compound & space group & theory & remark & result \\
\hline
monoclinic Sr₂BiNiO₆ & P2₁/c & DFT (r2SCAN) & - & maximum local moment m_max 0.87 μB; volume magnetization μ0M 0.09 T; FM stabilisation energy against the most favourable competing order 6 meV per magnetic atom \\
orthorhombic Ru₂Nb₃O₁₀ & Pna2₁ & DFT (r2SCAN) & the magnetic order is undecided & maximum local moment m_max 0.39 μB; volume magnetization μ0M 0.07 T; modulus of the electron spin polarization P(EF) 100 %; FM stabilisation energy against the most favourable competing order 2 meV per magnetic atom \\